formula	symmetry	case	theory	remark	result
In₄Te₂SeS	P3m1	+0.75% biaxial strain in the (0001) plane	PET-MAD-S 1.6+D3(BJ) (machine-learned potential)	-	strain energy 0.781 meV/atom; average in-plane stress (tensile positive) 0.529 GPa
beta-cristobalite SiO₂	Fd-3m	+3.6% uniaxial strain along [001], other dimensions held	Vashishta (force field)	-	strain energy 4.450 meV/atom; uniaxial stress σ (positive in tension) 2.248 GPa
Ga₅AlAs₆	R3	+2.4% biaxial strain in the (0001) plane	DFT-r2SCAN	-	strain energy 13.67 meV/atom; average in-plane stress (tensile positive) 3.832 GPa
B3 AlSb	-	+4.5% biaxial strain in the (111) plane, other dimensions held	MACE-MPA-0 (machine-learned potential)	-	strain energy 42.02 meV/atom; average in-plane stress (tensile positive) 4.433 GPa
wurtzite InN	P6₃mc	+1.2% shear strain between [0001] and [1-100]	GFN1-xTB (tight binding)	-	strain energy 0.179 meV/atom; tangential stress 0.276 GPa
HfGeTe₄	Cmc2₁	-0.75% biaxial strain in the (010) plane	PET-OMAD-S+D3(BJ) (machine-learned potential)	-	strain energy 0.844 meV/atom; average in-plane stress (tensile positive) -0.663 GPa
Ga₂TeSe	P-6m2	-3% uniaxial strain along [1-100]	MACE-MPA-0+D3(BJ) (machine-learned potential)	-	strain energy 5.006 meV/atom; uniaxial stress σ (positive in tension) -1.961 GPa
SnSi7Ge8	Pm	-1% biaxial strain in the (100) plane	PET-OMat-S (machine-learned potential)	-	strain energy 2.218 meV/atom; average in-plane stress (tensile positive) -1.518 GPa
ZrMo₃C₂N₂	P-3m1	+2% biaxial strain in the (11-20) plane	PET-OMAD-S (machine-learned potential)	-	strain energy 15.34 meV/atom; average in-plane stress (tensile positive) 11.00 GPa
wolframite-type ScTaO4	P2/c	-3% biaxial strain in the (001) plane	PET-MAD-S 1.6+D3(BJ) (machine-learned potential)	-	strain energy 21.81 meV/atom; average in-plane stress (tensile positive) -10.54 GPa
Ga₃AlN₄	Pm	-3% biaxial strain in the (001) plane, other dimensions held	SevenNet-l3i5 (machine-learned potential)	-	strain energy 28.95 meV/atom; average in-plane stress (tensile positive) -14.41 GPa
LuIn₃	Pm-3m	-3.6% biaxial strain in the (001) plane	CHGNet 0.3.0 (machine-learned potential)	-	strain energy 5.021 meV/atom; average in-plane stress (tensile positive) -1.054 GPa
Li₄SiGeO₆	Cm	+1.2% uniaxial strain along [001]	PET-OMat-S (machine-learned potential)	-	strain energy 0.580 meV/atom; uniaxial stress σ (positive in tension) 1.460 GPa
Al₂PAs	P-4m2	+2.4% biaxial strain in the (001) plane	PET-MAD-S 1.6 (machine-learned potential)	-	strain energy 8.722 meV/atom; average in-plane stress (tensile positive) 2.599 GPa
CoNi₃Si₈	Cmmm	-1.5% uniaxial strain along [001]	MACE-MPA-0 (machine-learned potential)	-	strain energy 1.587 meV/atom; uniaxial stress σ (positive in tension) -2.519 GPa
BaZnOS	Cmcm	+2.4% biaxial strain in the (100) plane	DFT-PBEsol	-	strain energy 7.887 meV/atom; average in-plane stress (tensile positive) 2.990 GPa
alpha-Bi2O3	P21/c	-1.5% biaxial strain in the (010) plane	CHGNet 0.3.0+D3(BJ) (machine-learned potential)	doubtful: it relaxed to a cell whose proportions differ from the given one's by over 8%	strain energy 2.677 meV/atom; average in-plane stress (tensile positive) -1.762 GPa
Mg₂GeSiN₄	Pc	+0.75% uniaxial strain along [100]	DFT (LDA)	-	strain energy 0.479 meV/atom; uniaxial stress σ (positive in tension) 2.002 GPa
TiMoS₄	P-6m2	-4.5% biaxial strain in the (0001) plane, other dimensions held	GFN1-xTB (tight binding)	doubtful: it relaxed to a cell whose proportions differ from the given one's by over 8%	strain energy 46.35 meV/atom; average in-plane stress (tensile positive) -10.43 GPa
In2Ga3AlSb6	Pmm2	+2.4% biaxial strain in the (100) plane, other dimensions held	PET-MAD-S 1.6 (machine-learned potential)	-	strain energy 11.87 meV/atom; average in-plane stress (tensile positive) 2.430 GPa
Sn₂STe	Pm	+1.5% biaxial strain in the (010) plane, other dimensions held	DFT-PBE	-	strain energy 2.041 meV/atom; average in-plane stress (tensile positive) 0.593 GPa
LuSc₅Ta₂O₁₄	C2	+1.2% biaxial strain in the (001) plane	PET-MAD-S 1.6+D3(BJ) (machine-learned potential)	-	strain energy 2.875 meV/atom; average in-plane stress (tensile positive) 3.232 GPa
MgZnO₂	Pmc2₁	+2% uniaxial strain along [100]	DFT-r2SCAN	-	strain energy 1.826 meV/atom; uniaxial stress σ (positive in tension) 2.471 GPa
SnPb₃O₄	I4mm	+2.4% biaxial strain in the (001) plane	rev-vdW-DF2	-	strain energy 7.632 meV/atom; average in-plane stress (tensile positive) 2.575 GPa
Pb₇S₆Se	C2/m	-1% uniaxial strain along [001]	DFT-r2SCAN	-	strain energy 0.452 meV/atom; uniaxial stress σ (positive in tension) -0.528 GPa
TiSi₂O₆	C222	-0.8% uniaxial strain along [010]	DFT (LDA)	-	strain energy 0.244 meV/atom; uniaxial stress σ (positive in tension) -0.620 GPa
SnSiGe₂	Pm	+4.5% shear strain between [001] and [010]	DFT-PBE	-	strain energy 5.763 meV/atom; tangential stress 1.611 GPa
Sn₅Ge₃Si₄	P3m1	-3% uniaxial strain along [1-100]	DFT-PBEsol	doubtful	strain energy 5.318 meV/atom
Hg2SeTe	P3m1	+2% uniaxial strain along [11-20]	Stillinger-Weber (force field)	-	strain energy 1.718 meV/atom; uniaxial stress σ (positive in tension) 0.884 GPa
Ta₃Mo	P4/mmm	-1.5% biaxial strain in the (001) plane	EAM (force field)	-	strain energy 5.884 meV/atom; average in-plane stress (tensile positive) -3.602 GPa
Al2Cu	P-3m1	+2.4% biaxial strain in the (0001) plane	EAM (force field)	-	strain energy 11.40 meV/atom; average in-plane stress (tensile positive) 5.316 GPa
CdHgSe₂	P3m1	+1% biaxial strain in the (0001) plane, other dimensions held	DFT-r2SCAN	-	strain energy 1.805 meV/atom; average in-plane stress (tensile positive) 1.108 GPa